DFT results

* UAu2Al2 (Cmme, no. 67): PBEsol+SOC (remark: not the ground state) net magnetization 0.38 μB/atom
* ZrNi2Sn(10-10) surface (P63/mmc, no. 194), 11.0 Å film: DFT-r2SCAN electronic density of states near the Fermi level (within about 0.2 eV) 0.746 states/eV per atom
* Pd2AsSe (P21/c): DFT-HSE06 electronic density of states near the Fermi level (within about 0.4 eV) 0.366 states/eV per atom
* Sn3Pt2S8Se2 (P3m1, no. 156), point defect V(S) (q = 0) (site 3 of 8), 60-atom cell, from the pure elements: rev-vdW-DF2 (remark: doubtful: it includes the strain energy of another functional's geometry) ΔEf 1.75 eV
* HfZrMo (I4mm, no. 107): MACE-MPA-0 (machine-learned potential) bulk modulus K 117 GPa
* Zr3S2Se3Te (Cm, no. 8), free-standing 2D crystal, 2 layers: HSE06+D3 computed Eg 0.56 eV
* Cd7HgS7Se (R3m, no. 160), point defect V(S) (q = 0) (site 1 of 7), 48-atom cell: DFT-HSE06 computed widest gap in the density of states around EF 1.156 eV, computed occupied-unoccupied gap 1.156 eV
* V3Fe2 (P4/mmm), (101) surface, 11.2 Å film: DFT-PBEsol (remark: doubtful) computed Eg 0.00 eV
* Ge2STe (Pmc21, no. 26), free-standing 2D crystal, 4 layers: DFT (LDA) computed Eg 0.41 eV
* VHfTaC3(100) surface (I4mm, no. 107), 7.8 Å film: HISS+SOC electronic density of states near the Fermi level (within about 0.2 eV) 0.223 states/eV per atom
* Y8CoIn3 (P63mc, no. 186), point defect V(Y) (q = 0) (site 4 of 4), 24-atom cell: DFT-HSE06 computed occupied-unoccupied gap 0.000 eV
* MgHg2Zn2Te5(100) surface (I-4m2, no. 119), 6.7 Å film: DFT-r2SCAN E_vac − E_VBM 5.15 eV
* Rb2AgFeF6 (Fm-3m, no. 225), point defect Hg(Ag), 1 in 4: DFT-PBEsol (remark: not the ground state) computed occupied-unoccupied gap 0.000 eV
* MgSnFeF6(100) surface (C2, no. 5), 7.9 Å film: HSE12s maximum atom-resolved spin moment 3.598 Bohr magnetons
* LiTaIrAl (F-43m), (110) surface, 19.4 Å film: DFT-PBEsol surface energy 2.51 J/m2
* HNiOCl(010) surface (R3m, no. 160), 9.7 Å film: DFT-r2SCAN E_vac − E_VBM 6.78 eV